| compound | symmetry | method | V/N [Å3/atom] |
|---|---|---|---|
| SnCuO₂ | P4/nmm, tetragonal | GGA-PBEsol | 15.8 |